DFT results

[r2SCAN meta-GGA] a-InGaZnO4 (low density, 5.24 g/cc), metal with a share of the trapped electrons at interstitial H (charge -1; with two electrons trapped on metals) (remark: such values missed their lab check, which had only other elements; a learned potential made the glass; some sites may ionize in a larger cell; some sites aren't minima in HSE06; most sites include a lasting rearrangement of the glass; most sites are probably less stable than at charge +1): mean magnitude of the ¹¹⁵In quadrupolar coupling constant C_Q over 35 sites where that atom is In = 305 MHz, magnitude of the ¹¹⁵In NQCC C_Q, lowest of 35 In-occupied sites = 111 MHz, maximum magnitude of the ¹¹⁵In quadrupolar coupling constant C_Q over 35 In sites = 479 MHz, 1σ variation over 35 In sites in the unsigned ¹¹⁵In NMR quadrupolar coupling C_Q = 89 MHz, mean abs(C_Q) of ¹¹⁵In bonded to 3 O (20 sites) = 323 MHz, mean abs(C_Q) of ¹¹⁵In bonded to 4 O (13 sites) = 278 MHz